formula & space group & theory & density of states N(E) averaged over approximately E$_{F}$ ± 0.2 eV [states/eV per atom] \\
\hline
Au$_{2}$Sb & P6$_{3}$/mmc & HSE12s & 0.302 \\